- BiO2 (C2/c, no. 15): LDA (remark: doubtful: it includes the strain energy of another functional's geometry) energy of formation -1.35 eV/atom
- Nb2WGe6 (C222, no. 21): r²SCAN density 9.414 g/cm³, mean distance to the nearest neighbour 2.641 Å, lattice constant a 4.922 Å, lattice constant b 8.592 Å, lattice constant c 6.718 Å, mean distance from Ge to its 14 nearest neighbours 2.933 Å